DFT results

- Ir₃CaB (Pm3̄m): HSE06 density of states within about 0.2 eV of the Fermi level 0.315 states/eV per atom, shear modulus (Hill average) 131.9 GPa, Young's modulus (Hill average) 329.4 GPa, Poisson's ratio (Hill average) 0.249, longitudinal speed of sound in a polycrystal 5.228 km/s, transverse speed of sound in a polycrystal 3.023 km/s
- Nb₂SiSb₃ (P4̄m2): LDA density of states within about 0.2 eV of the Fermi level 0.356 states/eV per atom